Simulation summary

Formula; Space group; System; Theory; Remark; A_iso(¹⁷⁷Hf) [MHz]; ¹⁷⁷Hf anisotropic hyperfine parameter b (A∥ = a + 2b) [MHz]
monoclinic hafnium oxide; P2₁/c; N replacing O paired with Sn replacing Hf, charge 0, spin 1/2, on the O site with 3 Hf at a mean 2.08 Å, about C1 symmetry, nucleus: Hf with 6 O at 2.04 to 2.25 Å and 1 N at 2.19 Å, 2.19 Å from the atom with the most spin; r²SCAN on HSE06 geometries; "this charge is never the stable one; the isotropic part lacks core polarization"; -24.6; -0.81